Simulation summary

triclinic CaGe₂O₅, Mg substituting for Ca (MgCa), on 1 of 4 sublattice sites by HSE06 hybrid DFT -> energy of substitution 1.60 eV
Cl₂CoO₈ in R3̄, No. 148, 2D form, 2-layer by HISS -> CBM depth below vacuum 3.88 eV